DFT results

Crystal & Space group & Method & Remark & Result & lab value \\
\hline
orthorhombic SiP & Cmc21, orthorhombic & revPBE & it relaxed far from the starting structure & formation energy -0.19 eV per atom & formation enthalpy = -62 kJ/mol (298 K, relative to white phosphorus) \\
fluorite-type LaH2 & Fm-3m, cubic & optB88-vdW & - & magnetic moment 0.00 μB per atom & - \\